{"compound": "FeRuIr2 intermetallic", "space_group": "P4/mmm", "method": "r2SCAN meta-GGA", "largest spin moment within a sphere [μB]": 3.07}